Computed values

## 4H-silicon carbide (space group P6$_{3}$mc), vacancy on the silicon sublattice adjacent to a substitutional phosphorus impurity at the silicon site, hk configuration on the Si sublattice, M = 3 μB (q = 0) and 2 μB (q = -1), metastable geometry in the -1 charge state
HSE results
remark: the spin is unsure; such energies were too low in their lab check
vertical PL energy, conduction band electron captured by the defect at q = 0: 1.05 eV
vertical photoionisation energy for electron release from charge state -1: 1.61 eV
photon energy of vertical emission on hole capture at charge -1, if radiative: 1.53 eV
Franck-Condon photoionization energy for hole release from charge 0: 2.09 eV

## loss of one H atom from adsorbed CH$_{3}$CHCC to the Co/Si-terminated CoSi$_{2}$(110) surface, leaving CH$_{3}$CCC* and H*
optB88-vdW//rev-vdW-DF2 results
remark: the same calculation in rev-vdW-DF2 missed its lab check
transition-state energy relative to the adsorbed reactant: 0.81 eV

## monoclinic HfO2 (space group P21/c), W on Hf's site next to Zr on Hf's site, charge +1, spin 1/2, about C1 symmetry, nucleus: Hf with 7 O at 2.04 to 2.28 Å, 3.41 Å from the atom with the most spin
r²SCAN on HSE06 geometries results
remark: hardly checked against measurements for such a metal; the isotropic part lacks core polarization
Hf-177 isotropic HFCC: 6.46 MHz
¹⁷⁷Hf anisotropic hyperfine parameter b (A∥ = a + 2b): 0.61 MHz

## F-doped amorphous Ga-Zn-O (one F_O, Ga:Zn = 5:1), in place of an O atom that was bonded to Ga at 1.81 and 1.92 Å and Zn at 2.02 Å, Fermi level at the bottom of the conduction band, with 1/2 F$_{2}$ and 1/2 O$_{2}$ as references
HSE results
remark: a learned potential made the glass; not checked against measurements; one site in one model
formation energy at charge +1: -0.35 eV

## amorphous InGaZnO_x (In/Ga/Zn molar ratio 4/1/1), O atom (neighbours In at 2.07 Å (which has 6 O), In at 2.16 Å (6 O), In at 2.23 Å (6 O), In at 2.41 Å (6 O)), defect-free, melt-quenched sample 7, broadened by 1 eV, energy scale aligned to the experimental peak of ZnO
r²SCAN with a full core hole results
remark: such values missed their lab check; a learned potential made the glass
photon energy at which the O K-edge absorption cross section first reaches 0.25 Mb: 531.39 eV
O K-edge absorption centroid position in the 528–548 eV window: 538.34 eV
E$_{peak}$ (O K-edge XAS, peak 1 of 4): 533.0 eV
O K-edge absorption peak energy (2nd of 4 peaks): 535.3 eV
hν at O K-edge XAS peak 3 of 4: 537.8 eV
position of the 4th of 4 absorption peaks at the O K edge: 539.5 eV

## Ir grain-boundary diffusion in fcc Rh along the Σ5 (210)[001] symmetric tilt boundary
r²SCAN results
remark: this method missed its lab check
E$_{segr}$ vs the solute in its ground-state site in bulk Rh (<0 = bound): -0.04 eV

## a-In-Ga-O (cation ratio In:Ga = 1:5), H atom (of a hydroxyl; nearest O at 0.978 and 1.75 Å; its O has Ga at 1.91 Å (which has 6 O), Ga at 2.13 Å (4 O), Ga at 2.18 Å (5 O)) at interstitial H (charge -1; as a hydroxyl; nearest metals Ga at 2.2 Å, Ga at 2.3 Å, Ga at 2.3 Å, Ga at 2.6 Å and Ga at 2.7 Å)
r²SCAN results
remark: such values missed their lab check, which had only other elements; a learned potential made the glass; metals trap two of the electrons, and in HSE06 such forms are almost never as stable as charge +1; includes a lasting rearrangement of the glass
²H quadrupole coupling constant C_Q: 0.243 MHz
EFG asymmetry parameter η: 0.07

## amorphous InGaZnO_x (In/Ga/Zn molar ratio 2/3/1), In atom (neighbours O at 2.03, 2.07, 2.09, 2.16 and 2.49 Å; nearest metal Zn at 3.09 Å; 4.51 Å from the defect) at an O vacancy holding one H (charge 0; as H on metal; the missing O was bonded to 2 In and 2 Ga; nearest metals Ga at 2.0 Å, In at 2.1 Å, Ga at 2.2 Å, In at 2.2 Å and Zn at 3.4 Å)
HSE06 on r²SCAN geometries results
remark: not checked against measurements; a learned potential made the glass; it may ionize in a larger cell; this method's Ga and In couplings were 30 to 70% too small in two measured radicals; the isotropic part lacks core polarization; this form is never the stable one in HSE06
A$_{iso}$(¹¹⁵In): 259 MHz
smallest-magnitude eigenvalue of the In-115 hyperfine matrix: 255 MHz
¹¹⁵In hyperfine coupling tensor principal component (intermediate in magnitude): 255 MHz
largest-magnitude principal value of the ¹¹⁵In hyperfine tensor: 268 MHz

## BF3 adsorbed on Si0.5Ge0.5(100), with OH on each dimer's Si and H on its Ge, on alternate sides of the row, coverage 0.82 per nm², intact
rev-vdW-DF2//r²SCAN+rVV10 results
remark: not checked against measurements; one random arrangement of the alloy
adsorption energy E$_{ads}$ (negative = exothermic): -0.73 eV

## surface reaction CCHCHCO_ads → CHCHC_ads + CO_ads over Pt(111)
RPBE//rev-vdW-DF2 results
transition-state energy relative to the adsorbed reactant: 1.04 eV

## an extra C atom in amorphous Ta50Si20N30, in one cell, at the highest saddle of the easiest endless path, with nearby atoms Ta 1.98, Si 1.99, Ta 2.05, Ta 2.23 Å away, without zero-point energy
PBEsol on rescaled r²SCAN geometries results
remark: not checked against measurements; for H in metallic glasses such barriers are mostly above the measured ones; a learned potential made the glass
Q$_{perm}$ per atom, from diamond: 1.91 eV
energy barrier to diffusion E$_{diff}$: 2.64 eV

## cubic gallium(III) phosphide (space group F$\bar{4}$3m), gallium recoil atom, struck atom coordinated to 4 P, 144 atoms per cell, 0 K, momentum transfer along [0.34 0.92 -1], 49° off the direction to a bonded atom, Ga lying 3.7 Å downrange at a lateral offset of 1.0 Å
r²SCAN molecular dynamics results
remark: not checked against measurements; from the kinematics of one head-on collision with a free atom
minimum hydrogen ion kinetic energy to reach the recoil threshold for any stable defect: 203 eV
minimum helium ion kinetic energy to reach the recoil threshold for any stable defect: 55.5 eV
minimum boron ion kinetic energy to reach the recoil threshold for any stable defect: 24.5 eV
minimum fluorine ion kinetic energy to reach the recoil threshold for any stable defect: 16.9 eV
minimum argon ion kinetic energy to reach the recoil threshold for any stable defect: 12.3 eV
minimum arsenic ion kinetic energy to reach the recoil threshold for any stable defect: 11.4 eV

## initial complex formed between Ta(CH$_{3}$)$_{2}$(NH$_{2}$)Cl$_{2}$ and NH$_{3}$ in the gas phase before protolytic cleavage to Ta(CH$_{3}$)(NH$_{2}$)$_{2}$Cl$_{2}$ and CH$_{4}$, multiplicity = 1
ωB97X-D3(BJ) results
entropy change from the isolated reactants at 298 K and 1 bar: -162.2 J/(mol K)
sum of Hirshfeld atomic charges Σq over the fragment from reactant 1: -0.26 e

## HBr/hexagonal La$_{2}$O$_{3}$(0001) at 1.7 HBr nm⁻², from the clean surface, 1.20 nm² surface cell
RPBE//r²SCAN+rVV10 results
shift of the vacuum level from the unmodified surface, relative to the potential deep in the slab: 0.60 eV

## α-AlF$_{3}$(01$\bar{1}$2) + 1 AlF$_{3}$, reaction Al(dmae)* + 2 F* → AlF2(dmae)(g) (dmae = 2-dimethylaminoethoxide) at the added Al atom (originally bonded to 5 F), 1.92 nm² surface cell
ωB97M-V//r²SCAN+rVV10 results
remark: not checked against measurements
energy change on desorption of the etch product: 3.60 eV

## a-Ga-Zn-O (cation ratio Ga:Zn = 1:5), O atom (bonded to 4 Zn; 3.04 Å from the defect) at interstitial H (charge -1; as a hydroxyl; nearest metals Zn at 2.4 Å, Zn at 2.4 Å, Zn at 2.5 Å, Ga at 2.6 Å and Zn at 2.8 Å)
LAK on r²SCAN geometries results
remark: such values missed their lab check; a learned potential made the glass; metals trap two of the electrons, and in HSE06 such forms are almost never as stable as charge +1
¹⁷O QCC (C_Q): 0.97 MHz

## gaseous InO(OH), name: hydroxooxoindium
G0W0@ωB97X-D3(BJ)//ωB97X-D3(BJ) results
E$_{B}$ of occupied level 1 (numbered from the HOMO, degenerate levels grouped): 9.7 eV

## extra C atom at an interstitial site near the amorphous Al$_{2}$O$_{3}$/amorphous InGaZn$_{4}$O$_{7}$ interface, on the amorphous InGaZn$_{4}$O$_{7}$ side of interface 1 at 1.8 Å, 3 O neighbours in the +4 state and 1 O + 2 Zn in the 0 state
r²SCAN results
remark: one site in one model; a metastable level in HSE06; the glass itself may hold the carrier; not converged with the cell's size; its depth differs with its charge; the same calculation in HSE06 missed its lab check
+3/+2 trap level above the valence band edge of amorphous InGaZn$_{4}$O$_{7}$: 0.66 eV

## gaseous Zn(NCO), name: (isocyanato)zinc
G0W0@ωB97X-D3(BJ)//ωB97X-D3(BJ) results
remark: not checked against measurements
E$_{B}$ of occupied level 7 (numbered from the HOMO, degenerate levels grouped): 15.3 eV
E$_{B}$ of occupied level 8 (numbered from the HOMO, degenerate levels grouped): 15.5 eV
E$_{B}$ of occupied level 9 (numbered from the HOMO, degenerate levels grouped): 16.8 eV
E$_{B}$ of occupied level 10 (numbered from the HOMO, degenerate levels grouped): 18.2 eV
E$_{B}$ of occupied level 11 (numbered from the HOMO, degenerate levels grouped): 18.8 eV
E$_{B}$ of occupied level 12 (numbered from the HOMO, degenerate levels grouped): 27.9 eV

## quartz-type germania, substitutional phosphorus impurity at the germanium site adjacent to a substitutional aluminum impurity at the germanium site, charge +1, spin 1/2, about C1 symmetry, nucleus: Ge with 4 O at 1.73 to 1.75 Å, 3.99 Å from the atom with the most spin
PBEsol on HSE06 geometries results
remark: HSE06, which gave the structure, may spread the hole too far; the isotropic part lacks core polarization
a$_{iso}$(⁷³Ge): 5.17 MHz
anisotropic ⁷³Ge hyperfine coupling constant b (A∥ = a + 2b): -0.09 MHz

## a-In-Ga-O (cation ratio In:Ga = 1:2), O atom (bonded to 2 In and 2 Ga; 2.96 Å from the defect) at an O vacancy holding one H (charge -1; as H on metal; the missing O was bonded to 2 Ga; nearest metals Ga at 1.4 Å, Ga at 1.7 Å, Ga at 2.6 Å, In at 2.9 Å and In at 3.5 Å)
HSE06 on r²SCAN geometries results
remark: such values missed their lab check; a learned potential made the glass; metals trap two of the electrons, and in HSE06 such forms are almost never as stable as charge +1; the sign means little, as η is near 1
¹⁷O QCC (C_Q): -2.97 MHz

## Ge dangling bond with three Ge back-bonds in the near-interface region of Ge(001) covered by GeO$_{2}$, 1.5 Å into the Ge from interface 2, total charge 0, reaction: Ge• + H2O → Ge-OH + H
LC-ωPBE results
remark: one path at one site in one model; the end is hardly a minimum; not checked against measurements
energy change from the isolated neutral dangling bond and gaseous H$_{2}$O to the final state: 1.44 eV

## Sr-doped layered hexagonal Zn$_{0.67}$Mg$_{0.33}$O (16.7% of cation sites, layers held flat), stress-free, Zn$_{24}$Mg$_{16}$Sr$_{8}$O$_{48}$ SQS supercell, one configuration
GGA-PBEsol results
remark: not checked against measurements
a-axis lattice constant: 3.571 Å
c lattice parameter: 4.518 Å

## luzonite-type Ga$_{3}$AlAs$_{4}$, substitutional rhenium impurity at the gallium site, alloy with ordered site occupancies
G₀W₀@r²SCAN + r²SCAN relaxation energies results
remark: spin-orbit coupling matters here, and is left out; less sure for a partly filled d or f shell; not converged with the cell's size; not checked against measurements
transition level ε(0/+1) measured from the VBM: 0.54 eV

## pseudomorphic Si$_{0.5}$Ge$_{0.5}$ layer on the Si(001) substrate, Ge atom (bonded to 3 Si at 2.42 to 2.49 Å; 2.0 Å from the defect's centre; 0.8 Å into the Si0.5Ge0.5 from the interface) at a Si vacancy (charge -1; spin moment 1 μB; 2.1 Å into the Si0.5Ge0.5 from the interface) in a stack
PBEsol ΔSCF on HSE06 geometries results
remark: atoms' shifts narrowly missed their lab check; one small model of the interface; the mean of any spin-split line
ΔE$_{B}$(Ge 2p) with respect to the mean E$_{B}$ inside the Si$_{0.5}$Ge$_{0.5}$ without the defect: -0.79 eV

## (0001)-oriented β-Si$_{3}$N$_{4}$ with 6.0 NH$_{2}$ and 6.0 NH surface species per nm², band of the wag of NH2 bonded to Hf and Si (mixed with the Si-N stretch of NH bonded to Hf and Si; the higher in wavenumber of 2 such; 2 modes per cell) at the reacting site after the step N-H* + N-HfCl3* → (N)2HfCl2* + HCl (earlier: HfCl4 binds at N-H and loses Cl as HCl), cell area 1.5 nm²
rev-vdW-DF2 results
remark: not checked against measurements; the product may have lower forms
surface-normal component of the infrared intensity per cell: 95 km/mol

## interstitial O near the Si(111)/SiO$_{2}$ interface, 9.0 Å into the Si from interface 2, bonded to 2 Si at charge 0
HSE results
remark: one site in one model; shallow levels aren't counted
charge state stable for all Fermi levels in the Si band gap: 0.00 e

## Zr diffusion along the Cu(111)/Al-terminated α-Al$_{2}$O$_{3}$(0001) coincidence interface, 13:4 lattice match, 13.9° rotation, strains of -4.2% and -4.2% in Al$_{2}$O$_{3}$
RPBE results
remark: the same calculation in r2SCAN missed its lab check; an idealized interface; metastable, as the host can rebuild around the defect; the cell's two interfaces act on each other across the thin layer
Arrhenius activation energy for diffusion along [$\bar{1}$01], including any point-defect formation term: 2.24 eV
Arrhenius activation energy for diffusion along [1$\bar{2}$1], including any point-defect formation term: 2.24 eV
minimum activation energy over directions, referenced to bulk diffusion: 0.86 eV
Q$_{gb}$,min − Q$_{bulk}$ + E$_{seg}$: -1.60 eV

## fluorinated wurtzite ZnO(10-10), with 11.9 F per nm², surface O atom (bonded to Zn, and to W of the adsorbate; 0.2 Å above the adsorbate-free surface's top heavy atom) beside reacted WF6 (split into F5W (on O and Zn) and F (on Zn)), coverage 0.75 per nm²
r²SCAN on r²SCAN+rVV10 geometries results
remark: the surface is metastable, as it has a lower form; other products may be lower
Bader effective charge of oxygen in the ground state: -0.94 e

## amorphous SiBCN containing 8 atomic percent hydrogen (modeled as Si$_{28}$B$_{24}$N$_{54}$C$_{8}$H$_{10}$), reaction B-N + HBr → B-Br + H-N of one molecule with one B-N bond, averaged over 2 representative bonds
rev-vdW-DF2 on r²SCAN+rVV10 geometries results
remark: barely checked against measurements; the glass is a bond-switching model; this glass's gap and easiest reactions may be those of defects; probably about 0.2 eV too low, to judge by coupled cluster on molecules; many such bonds gave no path; the molecule may have easier ways to react; at some sites the attacked bond doesn't fully break
transition state energy E$_{TS}$ (referenced to the free gas and pristine glass): 2.22 eV
activation energy relative to the molecule's lowest-energy state next to the bond: 1.56 eV

## gas-phase abstraction TaH3Cp2 + Br → TaH2Cp2 + HBr
r²SCAN-D4//ωB97X-D3(BJ) results
remark: the same calculation in ωB97M-V missed its lab check on transition metals' reaction enthalpies; strong spin-orbit coupling is left out
enthalpy change of the reaction at 298 K: -104.9 kJ/mol

## dissociation SiHCl$_{3}$* → SiHCl$_{2}$* + Cl* on the mixed Ru/Si-terminated RuSi(110) surface (CsCl structure) precovered with 6.2 CO per nm², surface cell area 0.97 nm²
optB88-vdW//rev-vdW-DF2 results
remark: the same calculation in rev-vdW-DF2 missed its lab check on clean surfaces' barriers; DFT didn't follow the whole path; the clean surface's value is doubtful
E$_{TS}$(covered) − E$_{TS}$(clean), both relative to the gas phase: 0.53 eV